Within r²SCAN, Ti substitution for Ni at the (101) TB in MnP-type NiSi (most open Ni substitutional site, solute coverage 1/1.01 nm⁻²) (remark: not checked against measurements; the solute relaxes over 1 Å off that site) is found to have an E_seg relative to a substitutional site in bulk NiSi (negative if bound) of -1.37 eV.